First-principles data

Within LAK on r2SCAN geometries, an O atom (neighbours Ga at 1.82 Å (which has 4 O), Zn at 2.02 Å (5 O), In at 2.08 Å (5 O); 2.38 Å from the defect) at an O vacancy (charge +2; the missing O was bonded to 1 In and 2 Ga; nearest metals In at 2.3 Å, Ga at 2.5 Å, Zn at 2.9 Å, Ga at 3.1 Å and Ga at 3.5 Å) in InGaZnO₄ (amorphous, low density, 5.53 g/cm³) (remark: such values missed their lab check; a learned potential made the glass) is found to have a ¹⁷O QCC (C_Q) of 5.28 MHz and an EFG asymmetry parameter η of 0.42.